Calculated properties

Formula; Space group; Case; Functional; Average distance between Ga and its 4 nearest neighbours [Å]; Average distance between In and its 4 nearest neighbours [Å]
InGaAl2N4; #6; (2+2) SL; DFT-PBEsol; 1.984; 2.118